Relaxed structures from a DFT study of these cases, among others:
- the reaction HCl(g) → HCl(surface, split or whole) on AlN(0001), with OH on three in four of the top Al atoms and H2O on the rest, after adsorbing 1.0 HCl per nm²
- the removal of one surface atom as NH3(g) on AlN(0001), with OH on three in four of the top Al atoms and H2O on the rest, after adsorbing 1.0 HCl per nm²
- the reaction HCl(g) → HCl(surface, split or whole) on AlN(0001), with OH on three in four of the top Al atoms and H2O on the rest, after adsorbing 2.0 HCl per nm²
- the removal of one surface atom as NH3(g) on AlN(0001), with OH on three in four of the top Al atoms and H2O on the rest, after adsorbing 2.0 HCl per nm²
- the reaction HCl(g) → HCl(surface, split or whole) on AlN(0001), with OH on three in four of the top Al atoms and H2O on the rest, after adsorbing 4.0 HCl per nm²
- the removal of one surface atom as AlCl3(g) on AlN(0001), with OH on three in four of the top Al atoms and H2O on the rest, after adsorbing 4.0 HCl per nm²
- the removal of one surface atom as NH3(g) on AlN(0001), with OH on three in four of the top Al atoms and H2O on the rest, after adsorbing 4.0 HCl per nm²
- the reaction HCl(g) → HCl(surface, split or whole) on AlN(0001), with OH on three in four of the top Al atoms and H2O on the rest, after adsorbing 6.0 HCl per nm²

They can include metastable forms and reference structures, such as a clean host or a free molecule. Learned potentials proposed many of the starting structures, and made any amorphous part.

The surface at one coverage (Al48Cl4H28N48O12), relaxed in r2SCAN+rVV10 with the first 57 atoms held:
140
Lattice="10.7517 0 0 -5.3759 9.3113 0 0 0 31" pbc="T T F"
H 1.787 0.009 2
H -0.886 1.552 2
H 1.787 3.095 2.001
H 7.163 3.113 2
H 4.49 4.656 2.001
H 1.787 6.216 2.001
H 7.163 6.198 2.001
H -0.886 7.76 2.001
H 1.787 9.302 2.001
N 7.169 0.002 3.023
N 4.48 1.552 3.023
N 9.854 1.552 3.022
N 1.793 3.105 3.023
N 7.169 3.102 3.023
N -0.896 4.656 3.023
N 4.478 4.656 3.023
N -3.583 6.209 3.023
N 1.793 6.206 3.023
N -0.898 7.76 3.023
N 4.48 7.759 3.023
N -3.583 9.31 3.023
Al 3.62 0.064 3.588
Al 0.896 1.552 3.617
Al 6.199 1.552 3.587
Al 3.621 3.04 3.587
Al -1.755 3.167 3.588
Al 0.823 4.656 3.587
Al 6.272 4.655 3.618
Al -1.755 6.144 3.587
Al 3.62 6.271 3.587
Al 0.896 7.76 3.617
Al 6.199 7.759 3.587
Al 3.621 9.248 3.588
N 3.584 0 5.482
N 8.96 0 5.482
N 0.896 1.552 5.482
N 6.272 1.552 5.482
N -1.792 3.104 5.482
N 3.584 3.104 5.482
N 0.896 4.656 5.482
N 6.272 4.656 5.482
N -1.792 6.207 5.482
N 3.584 6.207 5.482
N -4.48 7.759 5.482
N 0.896 7.759 5.482
Al 1.792 0 6.071
Al 7.168 0 6.071
Al -0.896 1.552 6.071
Al 4.48 1.552 6.071
Al 1.792 3.104 6.071
Al 7.168 3.104 6.071
Al -0.896 4.656 6.071
Al 4.48 4.656 6.071
Al -3.584 6.207 6.071
Al 1.792 6.207 6.071
Al -0.896 7.759 6.071
Al 4.48 7.759 6.071
N 1.791 3.103 7.946
N 7.157 3.1 7.942
N -0.898 4.652 7.947
N 4.484 4.659 7.944
N 1.788 6.213 7.944
N 7.164 6.209 7.938
N 1.792 0 7.981
N 7.175 0 7.97
N -0.892 1.546 7.953
N 4.479 1.544 7.961
N -0.886 7.767 7.954
N 4.476 7.765 7.957
Al 8.948 3.096 8.548
Al -1.796 6.213 8.537
Al 8.97 0.001 8.608
Al 0.896 1.558 8.573
Al 6.271 1.551 8.578
Al 3.587 3.107 8.56
Al 0.899 4.66 8.558
Al 6.274 4.658 8.557
Al 3.579 6.208 8.566
Al 0.907 7.757 8.584
Al 6.264 7.752 8.566
Al -1.792 9.307 8.581
N 0.827 1.707 10.439
N 3.597 3.114 10.427
N 8.918 3.111 10.413
N 0.88 4.678 10.435
N 6.285 4.65 10.421
N -1.794 6.214 10.398
N 3.56 6.19 10.433
N 6.191 7.605 10.442
N 8.975 0.008 10.518
N 6.279 1.557 10.48
N 0.923 7.751 10.471
N -1.64 9.295 10.486
H 1.23 0.943 10.995
Al 7.164 3.119 11.043
Al -0.915 4.655 10.963
Al 4.49 4.671 11.042
H -4.156 8.385 10.972
H -2.524 9.296 11.006
Al 7.169 -0.001 11.083
Al 4.502 1.605 11.088
Al 9.812 1.609 11.137
Al 1.81 3.18 11.089
Al -3.548 6.148 11.082
Al 1.796 6.186 11.092
Al -0.851 7.679 11.078
Al 4.423 7.714 11.135
O -1.112 4.716 12.71
O 4.141 1.784 12.821
O -1.059 2.049 12.81
O 2.007 3.174 12.826
O 6.841 3.304 12.811
O 4.722 4.631 12.789
O 1.871 6.033 12.85
O -0.909 7.414 12.834
O 4.294 7.393 12.849
O -3.307 6.279 12.855
H 3.299 2.366 12.983
H 5.986 3.891 12.987
Cl -4.012 9.301 12.981
H -1.061 3.794 13.072
Cl 6.976 0.018 13.242
H 2.143 4.064 13.184
H 4.709 5.514 13.193
H 2.618 6.562 13.191
H -3.703 7.11 13.2
H -0.266 7.945 13.333
H -0.499 1.593 13.447
H 4.717 8.028 13.439
H 7.452 3.386 13.596
H 4.322 1.271 13.703
Al -1.723 6.016 13.94
H 0.798 5.92 14.031
O 0.067 5.98 14.727
O 4.351 0.753 15.063
Cl -2.42 4.213 15.204
H -1.55 9.241 15.212
H 0.197 5.308 15.405
H 5.215 0.6 15.456
Cl -2.455 7.436 15.515

The surface at one coverage (Al48Cl4H28N48O12), relaxed in r2SCAN+rVV10 with the first 57 atoms held:
140
Lattice="10.7517 0 0 -5.3759 9.3113 0 0 0 31" pbc="T T F"
H 1.787 0.009 2
H -0.886 1.552 2
H 1.787 3.095 2.001
H 7.163 3.113 2
H 4.49 4.656 2.001
H 1.787 6.216 2.001
H 7.163 6.198 2.001
H -0.886 7.76 2.001
H 1.787 9.302 2.001
N 7.169 0.002 3.023
N 4.48 1.552 3.023
N 9.854 1.552 3.022
N 1.793 3.105 3.023
N 7.169 3.102 3.023
N -0.896 4.656 3.023
N 4.478 4.656 3.023
N -3.583 6.209 3.023
N 1.793 6.206 3.023
N -0.898 7.76 3.023
N 4.48 7.759 3.023
N -3.583 9.31 3.023
Al 3.62 0.064 3.588
Al 0.896 1.552 3.617
Al 6.199 1.552 3.587
Al 3.621 3.04 3.587
Al -1.755 3.167 3.588
Al 0.823 4.656 3.587
Al 6.272 4.655 3.618
Al -1.755 6.144 3.587
Al 3.62 6.271 3.587
Al 0.896 7.76 3.617
Al 6.199 7.759 3.587
Al 3.621 9.248 3.588
N 3.584 0 5.482
N 8.96 0 5.482
N 0.896 1.552 5.482
N 6.272 1.552 5.482
N -1.792 3.104 5.482
N 3.584 3.104 5.482
N 0.896 4.656 5.482
N 6.272 4.656 5.482
N -1.792 6.207 5.482
N 3.584 6.207 5.482
N -4.48 7.759 5.482
N 0.896 7.759 5.482
Al 1.792 0 6.071
Al 7.168 0 6.071
Al -0.896 1.552 6.071
Al 4.48 1.552 6.071
Al 1.792 3.104 6.071
Al 7.168 3.104 6.071
Al -0.896 4.656 6.071
Al 4.48 4.656 6.071
Al -3.584 6.207 6.071
Al 1.792 6.207 6.071
Al -0.896 7.759 6.071
Al 4.48 7.759 6.071
N -0.889 1.545 7.949
N 1.788 3.106 7.948
N 7.167 3.104 7.94
N 7.159 6.215 7.949
N 4.481 1.54 7.95
N -0.896 4.666 7.96
N 4.484 4.655 7.955
N 1.797 6.218 7.963
N -0.891 7.751 7.952
N 4.476 7.757 7.957
N -3.581 9.31 7.961
N 1.786 9.309 7.952
Al -1.788 3.111 8.528
Al 3.584 3.104 8.526
Al 3.585 6.2 8.547
Al 0.904 1.558 8.564
Al 6.276 1.559 8.554
Al 0.895 4.665 8.622
Al 6.277 4.655 8.618
Al -1.804 6.202 8.566
Al 0.896 7.755 8.564
Al 6.265 7.757 8.577
Al -1.783 9.294 8.568
Al 3.577 9.307 8.561
N 8.941 0.008 10.446
N 0.915 1.517 10.45
N 6.279 1.566 10.441
N 3.559 2.978 10.401
N 8.927 2.993 10.403
N 1.038 4.552 10.427
N 6.353 4.661 10.447
N 3.767 6.239 10.469
N -1.869 6.325 10.454
N 6.253 7.778 10.477
N 0.861 7.85 10.454
N -1.776 9.289 10.468
H 4.53 5.56 10.657
H -1.268 3.766 10.776
H 4.097 3.764 10.775
H 1.301 7.013 10.845
H -1.438 5.522 10.917
H 2.932 5.85 10.916
Al -0.864 1.518 11.006
Al 4.513 1.514 11.009
Al 7.132 3.144 11.038
Al -3.57 9.3 11.024
Al 7.176 0.05 11.097
Al 1.801 3.061 11.09
H 0.504 5.072 11.108
Al 7.086 6.191 11.083
Al -0.901 7.768 11.175
Al 4.492 7.858 11.157
O 1.865 0.14 12.829
O 6.915 0.301 12.826
O 4.433 1.568 12.811
O -0.934 1.673 12.801
O 2.074 2.769 12.841
O 7.39 2.922 12.828
O -0.966 4.539 12.933
O -0.822 7.48 12.873
O 4.343 8.237 12.851
H 7.113 2 13.067
H 9.826 0.782 13.218
H 5.18 1.046 13.174
Cl 6.898 6.286 13.266
H -3.569 8.579 13.264
H 1.952 3.551 13.409
H 1.841 8.939 13.448
Cl 1.827 5.936 13.477
H 4.66 7.618 13.514
Al -1.708 3.14 13.562
Al -0.396 5.997 13.7
Al 2.882 1.341 13.821
H -1.31 8.476 13.98
O -1.657 9.198 14.603
O -0.795 6.104 15.389
Cl 8.945 2.824 15.648
H -1.494 8.935 15.581
Cl 2.354 2.244 15.687
H -0.954 5.27 15.842
H -0.958 7.356 16.45
O -1.078 8.259 16.856
H -1.782 8.184 17.505

The surface at one coverage (Al48Cl6H30N48O12), relaxed in r2SCAN+rVV10 with the first 57 atoms held:
144
Lattice="10.7517 0 0 -5.3759 9.3113 0 0 0 31" pbc="T T F"
H 1.787 0.009 2
H -0.886 1.552 2
H 1.787 3.095 2.001
H 7.163 3.113 2
H 4.49 4.656 2.001
H 1.787 6.216 2.001
H 7.163 6.198 2.001
H -0.886 7.76 2.001
H 1.787 9.302 2.001
N 7.169 0.002 3.023
N 4.48 1.552 3.023
N 9.854 1.552 3.022
N 1.793 3.105 3.023
N 7.169 3.102 3.023
N -0.896 4.656 3.023
N 4.478 4.656 3.023
N -3.583 6.209 3.023
N 1.793 6.206 3.023
N -0.898 7.76 3.023
N 4.48 7.759 3.023
N -3.583 9.31 3.023
Al 3.62 0.064 3.588
Al 0.896 1.552 3.617
Al 6.199 1.552 3.587
Al 3.621 3.04 3.587
Al -1.755 3.167 3.588
Al 0.823 4.656 3.587
Al 6.272 4.655 3.618
Al -1.755 6.144 3.587
Al 3.62 6.271 3.587
Al 0.896 7.76 3.617
Al 6.199 7.759 3.587
Al 3.621 9.248 3.588
N 3.584 0 5.482
N 8.96 0 5.482
N 0.896 1.552 5.482
N 6.272 1.552 5.482
N -1.792 3.104 5.482
N 3.584 3.104 5.482
N 0.896 4.656 5.482
N 6.272 4.656 5.482
N -1.792 6.207 5.482
N 3.584 6.207 5.482
N -4.48 7.759 5.482
N 0.896 7.759 5.482
Al 1.792 0 6.071
Al 7.168 0 6.071
Al -0.896 1.552 6.071
Al 4.48 1.552 6.071
Al 1.792 3.104 6.071
Al 7.168 3.104 6.071
Al -0.896 4.656 6.071
Al 4.48 4.656 6.071
Al -3.584 6.207 6.071
Al 1.792 6.207 6.071
Al -0.896 7.759 6.071
Al 4.48 7.759 6.071
N -0.89 1.548 7.938
N 4.474 1.555 7.95
N 7.166 3.11 7.941
N 1.79 9.307 7.946
N 1.79 3.106 7.95
N -0.892 4.657 7.953
N 4.484 4.661 7.978
N -3.579 6.202 7.959
N 1.784 6.209 7.957
N -0.898 7.762 7.952
N 4.482 7.756 7.957
N -3.586 9.306 7.953
Al 6.272 1.555 8.546
Al 3.582 0.002 8.573
Al 8.96 0.004 8.557
Al 0.897 1.551 8.564
Al -1.787 3.099 8.552
Al 3.579 3.107 8.56
Al 0.892 4.653 8.589
Al 6.28 4.653 8.573
Al -1.78 6.206 8.584
Al 3.573 6.212 8.566
Al 0.886 7.763 8.576
Al 6.275 7.752 8.576
N 8.952 0.016 10.434
N 0.896 1.536 10.427
N 6.275 1.554 10.411
N 3.509 2.99 10.441
N -1.777 3.077 10.408
N 3.481 6.353 10.448
N 3.577 0.009 10.458
N 0.889 4.649 10.483
N 6.447 4.645 10.454
N -1.757 6.21 10.471
N 6.276 7.742 10.475
N 0.868 7.787 10.452
Al 7.163 0.016 11.027
H 3.946 3.757 10.96
H 5.571 4.655 10.988
H 3.93 5.597 10.977
Al 1.798 0.004 11.058
Al 4.514 1.518 11.063
Al -0.891 1.554 11.05
Al 7.227 3.035 11.071
Al 1.733 3.077 11.11
Al -0.918 4.616 11.103
Al -3.51 6.237 11.095
Al 1.7 6.235 11.103
Al -0.91 7.779 11.105
Al 4.483 7.833 11.065
O 1.525 0.033 12.818
O 7.009 0.148 12.792
O 9.979 1.329 12.766
O 4.77 1.696 12.802
O 7.206 2.81 12.831
O -1.199 4.274 12.771
O 4.32 7.725 12.846
O -1.187 7.942 12.807
O 7.107 6.124 12.884
H 0.698 0.56 13.042
Cl 4.554 4.836 12.972
Cl 1.862 3.016 13.246
H 7.976 3.27 13.225
H 6.284 5.622 13.17
Cl 1.503 6.358 13.239
H 4.253 6.778 13.151
H 1.691 8.598 13.246
H -0.708 2.114 13.32
H 4.09 2.196 13.288
H -1.185 7.187 13.429
H -1.004 4.829 13.542
H -2.969 6.119 13.679
H 4.524 8.287 13.715
H -3.33 9.131 13.73
Al 6.322 1.521 13.936
H -0.474 8.823 14.042
O 0.042 9.308 14.746
O 7.888 1.392 15.024
H 8.643 0.729 15.063
Cl -1.867 6.104 15.122
O -2.889 8.974 15.054
H -2.606 8.036 15.187
H 4.778 0.256 15.424
Cl 4.77 8.839 15.401
Cl 5.476 2.827 15.516
H -3.747 9.045 15.519
H 7.746 1.75 15.909

The surface at one coverage (Al48Cl6H30N48O12), relaxed in r2SCAN+rVV10 with the first 57 atoms held:
144
Lattice="10.7517 0 0 -5.3759 9.3113 0 0 0 31" pbc="T T F"
H 1.787 0.009 2
H -0.886 1.552 2
H 1.787 3.095 2.001
H 7.163 3.113 2
H 4.49 4.656 2.001
H 1.787 6.216 2.001
H 7.163 6.198 2.001
H -0.886 7.76 2.001
H 1.787 9.302 2.001
N 7.169 0.002 3.023
N 4.48 1.552 3.023
N 9.854 1.552 3.022
N 1.793 3.105 3.023
N 7.169 3.102 3.023
N -0.896 4.656 3.023
N 4.478 4.656 3.023
N -3.583 6.209 3.023
N 1.793 6.206 3.023
N -0.898 7.76 3.023
N 4.48 7.759 3.023
N -3.583 9.31 3.023
Al 3.62 0.064 3.588
Al 0.896 1.552 3.617
Al 6.199 1.552 3.587
Al 3.621 3.04 3.587
Al -1.755 3.167 3.588
Al 0.823 4.656 3.587
Al 6.272 4.655 3.618
Al -1.755 6.144 3.587
Al 3.62 6.271 3.587
Al 0.896 7.76 3.617
Al 6.199 7.759 3.587
Al 3.621 9.248 3.588
N 3.584 0 5.482
N 8.96 0 5.482
N 0.896 1.552 5.482
N 6.272 1.552 5.482
N -1.792 3.104 5.482
N 3.584 3.104 5.482
N 0.896 4.656 5.482
N 6.272 4.656 5.482
N -1.792 6.207 5.482
N 3.584 6.207 5.482
N -4.48 7.759 5.482
N 0.896 7.759 5.482
Al 1.792 0 6.071
Al 7.168 0 6.071
Al -0.896 1.552 6.071
Al 4.48 1.552 6.071
Al 1.792 3.104 6.071
Al 7.168 3.104 6.071
Al -0.896 4.656 6.071
Al 4.48 4.656 6.071
Al -3.584 6.207 6.071
Al 1.792 6.207 6.071
Al -0.896 7.759 6.071
Al 4.48 7.759 6.071
N -0.89 1.547 7.946
N 1.79 3.105 7.946
N 7.163 6.21 7.946
N -0.891 7.75 7.946
N 1.794 0.001 7.956
N 7.164 0.004 7.963
N 4.489 1.548 7.951
N 7.163 3.095 7.951
N -0.9 4.662 7.966
N 4.484 4.652 7.951
N 1.794 6.216 7.958
N 4.474 7.76 7.955
Al -1.792 3.105 8.538
Al 3.582 3.103 8.539
Al 3.584 6.196 8.532
Al 0.896 7.755 8.55
Al -1.778 9.305 8.547
Al 8.961 0.004 8.566
Al 0.898 1.561 8.566
Al 6.271 1.558 8.59
Al 0.895 4.661 8.621
Al 6.276 4.654 8.615
Al -1.803 6.203 8.572
Al 6.269 7.753 8.56
N 0.906 1.512 10.446
N 3.547 2.979 10.416
N 8.921 2.982 10.417
N 1.041 4.558 10.426
N 6.349 4.661 10.438
N 3.766 6.228 10.444
N 0.863 7.853 10.436
N -1.768 9.308 10.422
N 8.96 0.013 10.459
N 6.275 1.549 10.522
N -1.867 6.342 10.465
N 6.261 7.766 10.452
H 4.528 5.546 10.631
H -1.274 3.773 10.752
H 4.078 3.767 10.793
H 1.28 6.999 10.817
H 2.928 5.845 10.893
H -1.426 5.557 10.951
Al -3.553 9.292 10.974
Al 7.196 0.022 11.081
Al -0.852 1.525 11.066
Al 4.481 1.51 11.077
Al 1.782 3.056 11.105
Al 7.132 3.156 11.061
H 0.436 5.014 11.095
Al 7.086 6.187 11.087
Al -0.91 7.813 11.143
Al 4.514 7.836 11.111
O 1.968 0.083 12.73
O 4.262 1.537 12.829
O -0.896 1.859 12.832
O 7.477 3.157 12.819
O -0.693 7.638 12.846
O 4.33 8.151 12.822
O 1.895 2.795 12.875
O -0.863 4.746 12.88
O 2.086 9.2 12.871
H 3.031 8.766 13.044
Cl 6.9 6.305 13.265
H -3.796 8.672 13.251
H 1.966 3.623 13.382
H -0.321 1.386 13.51
H 5.013 1.683 13.456
H 6.848 2.853 13.547
Al -1.632 3.363 13.517
Cl 1.987 5.928 13.457
H 4.677 7.603 13.532
Al -0.181 6.16 13.57
H 1.506 8.947 13.638
Al 2.64 1.376 13.95
H -1.421 8.6 14.014
O 6.051 2.175 14.65
O -1.827 9.178 14.726
Cl 0.714 0.932 15.122
H 6.355 1.398 15.17
H 5.326 2.607 15.159
O -0.568 6.276 15.351
H -1.117 9.279 15.388
Cl 3.334 2.879 15.485
Cl -1.757 3.41 15.643
Cl 1.046 8.674 15.708
H -0.031 6.973 15.828
H -0.802 5.487 15.872

The surface at one coverage (Al48Cl6H30N48O12), relaxed in r2SCAN+rVV10 with the first 57 atoms held:
144
Lattice="10.7517 0 0 -5.3759 9.3113 0 0 0 31" pbc="T T F"
H 1.787 0.009 2
H -0.886 1.552 2
H 1.787 3.095 2.001
H 7.163 3.113 2
H 4.49 4.656 2.001
H 1.787 6.216 2.001
H 7.163 6.198 2.001
H -0.886 7.76 2.001
H 1.787 9.302 2.001
N 7.169 0.002 3.023
N 4.48 1.552 3.023
N 9.854 1.552 3.022
N 1.793 3.105 3.023
N 7.169 3.102 3.023
N -0.896 4.656 3.023
N 4.478 4.656 3.023
N -3.583 6.209 3.023
N 1.793 6.206 3.023
N -0.898 7.76 3.023
N 4.48 7.759 3.023
N -3.583 9.31 3.023
Al 3.62 0.064 3.588
Al 0.896 1.552 3.617
Al 6.199 1.552 3.587
Al 3.621 3.04 3.587
Al -1.755 3.167 3.588
Al 0.823 4.656 3.587
Al 6.272 4.655 3.618
Al -1.755 6.144 3.587
Al 3.62 6.271 3.587
Al 0.896 7.76 3.617
Al 6.199 7.759 3.587
Al 3.621 9.248 3.588
N 3.584 0 5.482
N 8.96 0 5.482
N 0.896 1.552 5.482
N 6.272 1.552 5.482
N -1.792 3.104 5.482
N 3.584 3.104 5.482
N 0.896 4.656 5.482
N 6.272 4.656 5.482
N -1.792 6.207 5.482
N 3.584 6.207 5.482
N -4.48 7.759 5.482
N 0.896 7.759 5.482
Al 1.792 0 6.071
Al 7.168 0 6.071
Al -0.896 1.552 6.071
Al 4.48 1.552 6.071
Al 1.792 3.104 6.071
Al 7.168 3.104 6.071
Al -0.896 4.656 6.071
Al 4.48 4.656 6.071
Al -3.584 6.207 6.071
Al 1.792 6.207 6.071
Al -0.896 7.759 6.071
Al 4.48 7.759 6.071
N 1.779 3.1 7.949
N 4.49 4.641 7.946
N 1.789 6.206 7.944
N -0.897 7.759 7.943
N 1.792 0.008 7.964
N 7.168 0 7.952
N 4.484 1.547 7.954
N -0.892 1.554 7.952
N 7.174 3.108 7.954
N -0.906 4.665 7.967
N -3.584 6.215 7.957
N 4.483 7.751 7.954
Al 3.571 3.107 8.53
Al 0.898 7.743 8.528
Al 3.594 9.304 8.55
Al 0.891 1.561 8.587
Al 6.277 1.559 8.559
Al -1.781 3.109 8.568
Al 0.893 4.665 8.618
Al 6.273 4.659 8.554
Al -1.789 6.212 8.564
Al 3.576 6.183 8.606
Al 6.266 7.766 8.572
Al -1.785 9.305 8.563
N 8.969 0.01 10.431
N 3.532 2.994 10.41
N 0.984 4.523 10.42
N 6.398 4.666 10.445
N 3.735 6.23 10.42
N 0.836 7.836 10.404
N 3.599 0.005 10.454
N 0.879 1.517 10.488
N 6.283 1.542 10.456
N 8.905 2.99 10.462
N -1.855 6.344 10.465
N -4.48 7.796 10.473
H 3.883 3.889 10.761
H 5.43 4.826 10.758
H 1.346 7.024 10.763
H -1.287 3.749 10.864
H -1.405 5.553 10.934
H 2.976 5.805 10.944
Al 1.813 0.011 11.046
Al 4.506 1.532 11.027
Al 4.459 7.755 11.035
Al 1.825 9.31 10.983
Al 9.862 1.503 11.088
Al 1.761 3.058 11.11
Al 7.143 3.077 11.149
H 0.529 5.128 11.084
Al 7.13 6.265 11.094
Al -0.893 7.816 11.162
O 1.99 0.18 12.826
O 4.394 1.549 12.794
O 7.012 3.212 12.847
O -1 4.75 12.818
O 4.338 8.021 12.801
O 1.956 9.081 12.753
O 9.636 1.393 12.898
O 1.921 2.835 12.892
O -0.668 7.666 12.89
H -1.865 4.434 13.12
H 5.022 2.142 13.246
H 1.143 8.736 13.162
Cl 6.955 6.368 13.264
H -3.494 8.645 13.293
H 1.97 3.693 13.359
H 4.899 7.459 13.358
H -0.915 2.173 13.458
H 7.186 2.595 13.571
Cl 1.821 5.893 13.586
Al -0.352 6.131 13.68
Al 8.832 0.004 13.832
Al 2.839 1.513 13.943
H -1.282 8.657 14.109
O -1.748 9.254 14.767
Cl 7.49 1.168 15.231
O 1.435 1.351 15.204
O -0.676 2.922 15.25
Cl 3.857 3.01 15.229
H 0.923 0.521 15.31
H 0.763 2.07 15.321
H 4.202 0.081 15.53
H -0.717 3.862 15.501
Cl 4.652 8.557 15.545
H -1.437 2.496 15.681
Cl -0.928 6.114 15.742

The surface at one coverage (Al48Cl8H32N48O12), relaxed in r2SCAN+rVV10 with the first 57 atoms held:
148
Lattice="10.7517 0 0 -5.3759 9.3113 0 0 0 31" pbc="T T F"
H 1.787 0.009 2
H -0.886 1.552 2
H 1.787 3.095 2.001
H 7.163 3.113 2
H 4.49 4.656 2.001
H 1.787 6.216 2.001
H 7.163 6.198 2.001
H -0.886 7.76 2.001
H 1.787 9.302 2.001
N 7.169 0.002 3.023
N 4.48 1.552 3.023
N 9.854 1.552 3.022
N 1.793 3.105 3.023
N 7.169 3.102 3.023
N -0.896 4.656 3.023
N 4.478 4.656 3.023
N -3.583 6.209 3.023
N 1.793 6.206 3.023
N -0.898 7.76 3.023
N 4.48 7.759 3.023
N -3.583 9.31 3.023
Al 3.62 0.064 3.588
Al 0.896 1.552 3.617
Al 6.199 1.552 3.587
Al 3.621 3.04 3.587
Al -1.755 3.167 3.588
Al 0.823 4.656 3.587
Al 6.272 4.655 3.618
Al -1.755 6.144 3.587
Al 3.62 6.271 3.587
Al 0.896 7.76 3.617
Al 6.199 7.759 3.587
Al 3.621 9.248 3.588
N 3.584 0 5.482
N 8.96 0 5.482
N 0.896 1.552 5.482
N 6.272 1.552 5.482
N -1.792 3.104 5.482
N 3.584 3.104 5.482
N 0.896 4.656 5.482
N 6.272 4.656 5.482
N -1.792 6.207 5.482
N 3.584 6.207 5.482
N -4.48 7.759 5.482
N 0.896 7.759 5.482
Al 1.792 0 6.071
Al 7.168 0 6.071
Al -0.896 1.552 6.071
Al 4.48 1.552 6.071
Al 1.792 3.104 6.071
Al 7.168 3.104 6.071
Al -0.896 4.656 6.071
Al 4.48 4.656 6.071
Al -3.584 6.207 6.071
Al 1.792 6.207 6.071
Al -0.896 7.759 6.071
Al 4.48 7.759 6.071
N 7.177 0.006 7.949
N 4.466 1.558 7.946
N 1.785 3.102 7.946
N -0.885 7.755 7.947
N 1.789 0 7.95
N -0.894 1.559 7.954
N 7.164 3.106 7.956
N -0.91 4.651 7.96
N 4.48 4.657 7.963
N 1.809 6.2 7.953
N 7.164 6.208 7.958
N 4.484 7.756 7.952
Al 6.255 1.545 8.533
Al 0.892 4.66 8.542
Al 3.588 9.309 8.54
Al 0.898 1.553 8.569
Al 3.57 3.107 8.581
Al 8.95 3.097 8.581
Al 6.27 4.658 8.576
Al -1.79 6.217 8.572
Al 3.586 6.212 8.579
Al -4.481 7.763 8.571
Al 0.917 7.756 8.6
Al -1.784 9.303 8.56
N 0.895 1.54 10.44
N 6.168 1.666 10.409
N 0.803 4.539 10.415
N 0.771 7.742 10.383
N -1.807 9.305 10.43
N 3.722 9.31 10.419
N 3.546 3.119 10.471
N 8.927 3.083 10.507
N 6.274 4.656 10.457
N -1.824 6.206 10.463
N 3.729 6.228 10.491
N -4.466 7.771 10.467
H 6.537 0.787 10.783
H 1.179 5.412 10.799
H 2.793 9.281 10.845
H 2.81 6.248 10.944
Al 1.807 0.005 11.03
Al -0.958 4.66 11.046
Al 4.412 1.55 11.085
Al -0.862 1.566 11.1
Al 1.775 3.073 11.118
Al 7.143 3.115 11.063
Al 4.497 4.612 11.116
Al 7.157 6.215 11.058
Al -0.898 7.765 11.066
H 1.496 7.761 11.084
Al 4.55 7.794 11.154
O 2.191 0.041 12.784
O 4.266 1.427 12.819
O 1.541 2.813 12.819
O 4.778 4.475 12.835
O -0.71 4.684 12.823
O -0.599 7.702 12.845
Cl 7.352 0.276 12.944
O -0.708 1.469 12.87
O 6.917 3.247 12.866
O 4.536 8.066 12.922
H 3.024 0.638 12.985
H 0.128 1.959 13.125
H 6.014 3.762 13.087
H 0.203 5.038 13.089
H 0.318 7.418 13.059
Cl 1.918 5.893 13.2
Cl -3.563 6.306 13.202
H 7.012 2.423 13.384
H 5.101 7.448 13.417
H 4.929 1.157 13.466
H 1.794 3.483 13.462
H 4.091 4.592 13.499
H -3.759 9.306 13.611
H -1.246 4.638 13.684
H -1.109 7.732 13.804
Al 9.393 0.218 14.137
O -1.556 7.759 15.088
Cl 0.609 0.044 15.213
O 8.717 1.55 15.261
H 9.072 2.46 15.258
H -1.592 6.85 15.447
Cl -1.517 4.621 15.574
H -0.956 8.289 15.641
Cl 2.899 8.185 15.673
Cl 5.537 0.977 15.863
Al 7.61 0.994 16.583
H 7.981 3.565 16.733
O 7.487 2.838 17.195
H 7.629 2.913 18.147
Cl 7.904 0.367 18.603
